compound & space group & system & method & result & experiment \\
\hline
Sn2SeTe & - & sheet, +3% biaxial strain in its plane & PBE & ionization potential 4.50 eV & - \\
SnPt₂S₂Te₃Se & - & sheet & PBE0@PBE & calculated smallest direct gap 2.476 eV & - \\
NaLiGa₂Se₄ & C222₁ & uniaxial strain ε = +1% along [010] & B3LYP & calculated band gap 3.18 eV & - \\
TaNbP₂ & Pmm2 & - & r2SCAN & density of states within about 0.2 eV of the Fermi level 0.158 states/eV per atom & - \\
α-MgH₂ & P4₂/mnm & - & PBE+D4 & bulk modulus 47 GPa & bulk modulus 45 GPa (TiO2 type) \\
CdZn₅STe₅ & P3m1 & - & PET-MAD-S 1.6 (machine-learned potential) & formation energy -0.60 eV/atom & - \\
CaCu5-type ThNi₅ & - & - & PET-OMat-S (machine-learned potential) & shear modulus (Hill average) 68.47 GPa; Young's modulus (Hill average) 179.7 GPa; elastic constant C11 245.9 GPa; elastic constant C12 126.4 GPa; elastic constant C13 103.7 GPa; elastic constant C33 274.7 GPa & - \\
CsNS & Amm2 & - & PBEsol+D3(BJ) & volume 23.0 Å³/atom & - \\